Computed values

At the PET-MAD-S 1.6+D3(BJ) (machine-learned potential) level, Ba3As2S8 in P-3m1, No. 164 shows a lowest zone-centre optic mode frequency (negative when imaginary) of -55.70 1/cm.

According to Stillinger-Weber (force field), Hg3Zn3S2Se4 in P3m1 has a lowest zone-centre optic mode frequency (negative when imaginary) of 27.89 1/cm.

According to DFT (PBEsol), Cs2InH4F in P4/mmm, No. 123 has a lowest zone-centre optic mode frequency (negative when imaginary) of 42.19 1/cm, a threshold energy for strong absorption (10 per micrometer) of 3.748 eV, an optical reflectivity at a wavelength of 589 nm of 10.02 %, a n(589 nm) of 1.926, an optical extinction coefficient at a wavelength of 589 nm of 0.016 and a n(193 nm) of 1.482.

At the PET-OMAD-S (machine-learned potential) level, Ge7Si in P-4m2, No. 115 (uniaxial [100] strain of +2%, laterally clamped) shows a lowest zone-centre optic mode frequency (negative when imaginary) of 68.28 1/cm.

At the MACE-MPA-0 (machine-learned potential) level, Ba2TiMoO6 in Fm-3m, No. 225 shows a lowest zone-centre optic mode frequency (negative when imaginary) of -91.57 1/cm.

At the PET-OMat-S (machine-learned potential) level, ZrAl2 in P6222 shows a lowest zone-centre optic mode frequency (negative when imaginary) of -72.86 1/cm.

At the PET-OMAD-S (machine-learned potential) level, Sr4Cu6AlGa in Fmm2 shows a lowest zone-centre optic mode frequency (negative when imaginary) of 53.35 1/cm.

At the PET-OMat-S (machine-learned potential) level, NpP2 in P4/nmm, No. 129 shows a lowest zone-centre optic mode frequency (negative when imaginary) of 63.11 1/cm.

At the hybrid DFT (HSE06) level, InAlAs2 in P3m1, No. 156 (-3% biaxial strain parallel to (11-20), zero out-of-plane strain) shows a lowest zone-centre optic mode frequency (negative when imaginary) of 48.85 1/cm.

According to DFT (PBEsol), Sr2ZnO2I2 in C2/m, No. 12 has a lowest zone-centre optic mode frequency (negative when imaginary) of 53.18 1/cm, a mean electronic dielectric constant ε_∞ of 4.491 and a long-wavelength refractive index n_∞ averaged over polarisation directions of 2.119.

At the SevenNet-l3i5 (machine-learned potential) level, Ga2Si2O7 in C2/m, No. 12 shows a lowest zone-centre optic mode frequency (negative when imaginary) of 84.14 1/cm.

According to DFT (PBEsol), Au2AlFeO4 in R-3m, No. 166 (remark: doubtful) has a lowest zone-centre optic mode frequency (negative when imaginary) of 59.87 1/cm.

According to DFT (PBEsol), K2AgAuS2 in P-6m2, No. 187 has a lowest zone-centre optic mode frequency (negative when imaginary) of 42.41 1/cm.

At the MACE-MPA-0 (machine-learned potential) level, Hf4Se in Pm-3m, No. 221 shows a lowest zone-centre optic mode frequency (negative when imaginary) of -53.02 1/cm.

At the DFT-LDA level, K2Te5 in C2/m, No. 12 shows a lowest zone-centre optic mode frequency (negative when imaginary) of 36.39 1/cm.

At the HSE12s level, Au2AlGaO4 in R-3m, No. 166 shows a lowest zone-centre optic mode frequency (negative when imaginary) of 59.38 1/cm.